formula	symmetry	system	theory	result	lab value
monoclinic sodium cobalt silicate (Na2CoSiO4)	No. 7	-	DFT (PBE)	crystal density 3.15 g/cm^3; ΔE vs. competing phases 68 meV atom⁻¹; atomization energy per atom 4.94 eV/atom	-
monoclinic AgAuBr2Cl2	No. 14	-	rev-vdW-DF2	crystal density 5.73 g/cm^3	-
hexagonal AsCs2In3	No. 191	-	r²SCAN+rVV10	crystal density 4.83 g/cm^3; atomization energy per atom 2.42 eV/atom; N(EF) 0.29 per eV per atom	-
monoclinic B7PRu9	No. 6	-	r2SCAN meta-GGA	crystal density 9.21 g/cm^3; ΔE vs. competing phases 87 meV atom⁻¹; atomization energy per atom 6.37 eV/atom; N(EF) 0.29 per eV per atom	-
rhombohedral Ba2O6PbTe	No. 148	-	r2SCAN meta-GGA	crystal density 7.21 g/cm^3; ΔE vs. competing phases -17 meV atom⁻¹; atomization energy per atom 4.73 eV/atom	-
monoclinic MnNi5O8	No. 12	-	r²SCAN+U	crystal density 5.68 g/cm^3; ΔE vs. competing phases 38 meV atom⁻¹	-
orthorhombic BiF5Rb2	No. 63	-	r2SCAN meta-GGA	crystal density 5.12 g/cm^3; atomization energy per atom 3.82 eV/atom	-
tetragonal Rh2Si2Tb	No. 139	-	DFT (PBE)	crystal density 8.46 g/cm^3; ΔE vs. competing phases -89 meV atom⁻¹; N(EF) 0.47 per eV per atom	-
monoclinic BrCs2Hg2I5	No. 5	no spin	r2SCAN meta-GGA	crystal density 4.09 g/cm^3; atomization energy per atom 1.95 eV/atom	-
NaCuMnSe2	P21/m	-	DFT (PBE)	crystal density 4.75 g/cm^3; ΔE vs. competing phases 2 meV atom⁻¹; atomization energy per atom 3.34 eV/atom	-
Ag2PtCl6	Fm-3m	-	r²SCAN+rVV10	crystal density 5.16 g/cm^3; ΔE vs. competing phases 161 meV atom⁻¹; atomization energy per atom 2.82 eV/atom	-
monoclinic F12V5	No. 3	-	r²SCAN+U	crystal density 3.88 g/cm^3	-
tetragonal Bi2Mg2OSr2	No. 139	no spin	r²SCAN+rVV10	crystal density 6.22 g/cm^3; atomization energy per atom 3.63 eV/atom	-
orthorhombic AcNiSn2	No. 63	-	r2SCAN meta-GGA	crystal density 8.71 g/cm^3; atomization energy per atom 4.34 eV/atom; N(EF) 0.452 per eV per atom	-
tetragonal Al4Fe5	No. 139	-	r2SCAN meta-GGA	crystal density 5.65 g/cm^3; atomization energy per atom 4.37 eV/atom; N(EF) 0.524 per eV per atom	-
orthorhombic H4Li2Mg	No. 65	-	r2SCAN meta-GGA	crystal density 0.99 g/cm^3; ΔE vs. competing phases 38 meV atom⁻¹	-
BaNdMn2O5	P4/mmm	-	r2SCAN meta-GGA	crystal density 6.52 g/cm^3; ΔE vs. competing phases -44 meV atom⁻¹; N(EF) 0.08 per eV per atom	-
triclinic Ir2La3Li3O12	No. 1	-	r2SCAN meta-GGA	crystal density 7.02 g/cm^3; ΔE vs. competing phases 3 meV atom⁻¹; atomization energy per atom 5.51 eV/atom	-
hexagonal Co3Sc2Si	No. 194	-	DFT (PBE)	crystal density 6.00 g/cm^3; ΔE vs. competing phases -12 meV atom⁻¹; atomization energy per atom 5.25 eV/atom; N(EF) 0.79 per eV per atom	-
rhombohedral AgBi2RbSe4	No. 166	-	r²SCAN+rVV10	crystal density 6.90 g/cm^3; ΔE vs. competing phases 9 meV atom⁻¹; atomization energy per atom 3.11 eV/atom	-
hexagonal C2TaV2	No. 194	-	r2SCAN meta-GGA	crystal density 9.13 g/cm^3; ΔE vs. competing phases 148 meV atom⁻¹; atomization energy per atom 7.02 eV/atom; N(EF) 0.53 per eV per atom	-
rhombohedral Pd2SbSn3	No. 160	-	r2SCAN meta-GGA	crystal density 8.30 g/cm^3; ΔE vs. competing phases 43 meV atom⁻¹; atomization energy per atom 3.72 eV/atom; N(EF) 0.42 per eV per atom	-
monoclinic uranyl oxide (UO3)	No. 10	-	r2SCAN meta-GGA	crystal density 6.31 g/cm^3; ΔE vs. competing phases 25 meV atom⁻¹; atomization energy per atom 6.69 eV/atom	UO3 (UO3(I), hexagonal, P-3m1): density = 8.34 g/cm³ (calculated from X-ray cell, X-ray diffraction)
cubic lead dichloride (PbCl2)	No. 225	-	r2SCAN meta-GGA	crystal density 5.37 g/cm^3; ΔE vs. competing phases 19 meV atom⁻¹; atomization energy per atom 3.18 eV/atom	PbCl2 (Pnma): cohesive energy = 191 kcal/mol, or 2.761 eV per atom (298 K); PbCl2 (orthorhombic, Pnma): density = 5.98 g/cm³ (298 K)
orthorhombic BiClO2Pb	No. 63	-	r2SCAN meta-GGA	crystal density 8.13 g/cm^3; ΔE vs. competing phases -65 meV atom⁻¹; atomization energy per atom 3.85 eV/atom	density = 8.16 g/cm³ (perite)
cubic AlCu4Zr	No. 216	-	r2SCAN meta-GGA	crystal density 7.49 g/cm^3; ΔE vs. competing phases 83 meV atom⁻¹; atomization energy per atom 4.35 eV/atom; N(EF) 0.51 per eV per atom	-
cubic MnSbTe	No. 198	-	r2SCAN meta-GGA	crystal density 6.38 g/cm^3; atomization energy per atom 2.95 eV/atom; N(EF) 0.283 per eV per atom	-
monoclinic Br5MnTi	No. 12	-	r²SCAN+U+rVV10	crystal density 4.26 g/cm^3; ΔE vs. competing phases 8 meV atom⁻¹	-
tetragonal Ba4Bi2Te	No. 122	no spin	r2SCAN meta-GGA	crystal density 6.05 g/cm^3; atomization energy per atom 3.62 eV/atom	-
cubic Nb3Ni	No. 223	-	DFT (PBE)	crystal density 8.50 g/cm^3; ΔE vs. competing phases 52 meV atom⁻¹; atomization energy per atom 6.51 eV/atom; N(EF) 1.08 per eV per atom	-
tetragonal Au4Cd2Eu	No. 139	-	r2SCAN meta-GGA	crystal density 13.36 g/cm^3; ΔE vs. competing phases -54 meV atom⁻¹; atomization energy per atom 3.10 eV/atom; N(EF) 0.38 per eV per atom	-
tetragonal KLiMnSe2	No. 119	-	r2SCAN meta-GGA	crystal density 3.56 g/cm^3; ΔE vs. competing phases -11 meV atom⁻¹; atomization energy per atom 3.44 eV/atom	-